r²SCAN gives the Li interstitial in α-trisilicon tetranitride (remark: this charge state isn't settled) a shortest Li–N separation, defect charge -1 of 2.22 angstrom.